Calculated properties

Within PBEsol, the band of the Si-O stretch of O bonded to Mo and Si (mixed with the Mo-O stretch of O bonded to Mo and Si; motion of the slab's own bonds; one mode per cell) at the reacting site after the step O-H* + MoOCl4 → O-MoOCl3* + HCl on α-cristobalite SiO2(101) with 4.9 single silanols per nm² (1.6 nm² cell) (remark: the product may have lower forms) is found to have a d<sub>avg</sub> of the bonds involved in the stretching mode of 1.668 angstrom. The band of the symmetric N-H stretch of hydrogen-bonded NH2 bonded to two Si (one mode per cell) at the reacting site after the step N-MoCl4* + NH3 → N-MoCl3(NH2)* + HCl (earlier: MoCl5 binds at N-H and loses Cl as HCl; one surface proton had also moved) on β-Si<sub>3</sub>N<sub>4</sub>(0001) (NH<sub>2</sub>: 6.0 nm⁻², NH: 6.0 nm⁻²) (1.5 nm² cell) was studied in r2SCAN+rVV10 (remark: the product may have lower forms), where its d<sub>avg</sub> of the bonds involved in the stretching mode equals 1.046 angstrom, its Cartesian IFC between the bonded atoms in the bond direction equals 28.4 eV/Å² and its hydrogen-bonding distance r(H···N) equals 1.79 angstrom. Within rev-vdW-DF2, the band of the symmetric C-H stretch of CH3 bonded to C (one mode per cell) at the reacting site after the step EtSH → SEt* + H* (EtSH dissociates at a bond to H) on Mo(110) (clean) (1.1 nm² cell) (remark: the product may have lower forms) is found to have a d<sub>avg</sub> of the bonds involved in the stretching mode of 1.102 angstrom. The band of the C-H stretch of CH3 bonded to N (the 2nd highest in wavenumber of 5 such; 4 modes per cell) at the reacting site after the step Hf(NMe2)4 → Hf(NMe2)3* + NMe2* on Ru(0001) (clean) (1.0 nm² cell) was studied in PBEsol (remark: the product may have lower forms), where its d<sub>avg</sub> of the bonds involved in the stretching mode equals 1.113 angstrom. The band of the antisymmetric Hf-N stretch of N bonded to two C and Hf (mixed with the rock of CH3 bonded to C; skeletal bend at N bonded to two C and Hf; one mode per cell) at the reacting site after the step Si-H* + Hf(NEtMe)4 → Si-Hf(NEtMe)3* + HNEtMe on H-terminated Si(111) (one H per surface Si atom) (1.2 nm² cell) was studied in PBEsol (remark: the product may have lower forms), where its d<sub>avg</sub> of the bonds involved in the stretching mode equals 2.007 angstrom. The band of the O-H stretch of OH bonded to Ga (3 modes per cell) on GaN(0001) with a full mixed monolayer on the first-layer Ga atoms (75% OH, 25% H<sub>2</sub>O) (1.0 nm² cell) was studied in PBEsol (remark: the slab has an unscreened polarization field), where its d<sub>avg</sub> of the bonds involved in the stretching mode equals 0.975 angstrom. The band of the antisymmetric Hf-O stretch of O bonded to three Hf (mixed with the bend of OH bonded to three Hf; skeletal bend at Hf bonded to six O; the highest in wavenumber of 3 such; one mode per cell) at the reacting site after the step O-H* + HfCl4 → O-HfCl3* + HCl on hydroxylated (001) face of monoclinic-phase HfO<sub>2</sub> with bridge-bonded OH at an areal density of 7.6 nm⁻² (1.1 nm² cell) was studied in rev-vdW-DF2 (remark: the product may have lower forms), where its d<sub>avg</sub> of the bonds involved in the stretching mode equals 2.108 angstrom. Within rev-vdW-DF2, the band of the C-C stretch of CH bonded to two C (the higher in wavenumber of 2 such; one mode per cell) at the reacting site after the step O-H* + Hf(MeCp)2Me(OMe) → O-Hf(MeCp)2(OMe)* + CH4 on OH-terminated α-Al<sub>2</sub>O<sub>3</sub>(0001) with 15.3 bridging OH nm⁻² (1.4 nm² cell) (remark: the product may have lower forms) is found to have a d<sub>avg</sub> of the bonds involved in the stretching mode of 1.389 angstrom. The band of the Si-H stretch of SiH3 bonded to Si (2 modes per cell) at the reacting site after the step Si2H6(g) → Si2H5* + H* (at two bonded surface atoms (bare Ge and bare Ge)) on otherwise hydrogen-covered germanium (110) face (1.4 nm² cell) was studied in PBEsol (remark: the product may have lower forms), where its d<sub>avg</sub> of the bonds involved in the stretching mode equals 1.501 angstrom. Within PBEsol, the band of the C-C stretch of CH3 bonded to C (mixed with the rock of CH3 bonded to C; one mode per cell) at the reacting site after the step N-H* + Hf(NEtMe)4 → N-Hf(NEtMe)3* + HNEtMe on (10-10) face of AlN whose topmost Al atoms each carry one NH<sub>2</sub> and whose topmost N atoms each carry one H (0.9 nm² cell) (remark: the product may have lower forms) is found to have a d<sub>avg</sub> of the bonds involved in the stretching mode of 1.527 angstrom. The band of the Si-H stretch of SiH bonded to three C (one mode per cell) at the reacting site before the step SiH3(g) + H* → SiH4(g) (at a surface Si atom) on H-covered 4H-SiC(0001) (1.0 nm² cell) was studied in PBEsol, where its d<sub>avg</sub> of the bonds involved in the stretching mode equals 1.506 angstrom. The band of the symmetric N-H stretch of NH2 bonded to Si (2 modes per cell) on amorphous Si<sub>2</sub>N<sub>2</sub>O surface carrying 1.7 × 10¹⁴ NH<sub>2</sub>, 3.4 × 10¹⁴ OH and 3.4 × 10¹⁴ NH per cm² (1.2 nm² cell) was studied in r2SCAN+rVV10 (remark: one small patch, and a learned potential made the glass), where its d<sub>avg</sub> of the bonds involved in the stretching mode equals 1.011 angstrom and its Cartesian IFC between the bonded atoms in the bond direction equals 42.2 eV/Å².